First-principles data

Calculations on rhombohedral LiScHf2O6 (space group R3) with SevenNet-0+D3(BJ) (machine-learned potential) yield an energy of formation of -3.41 eV/atom. Calculations on monoclinic KLaZr2O6 (space group C2/m) with GGA-PBEsol yield a hole mass (harmonic mean over directions) of 2.054 m_e.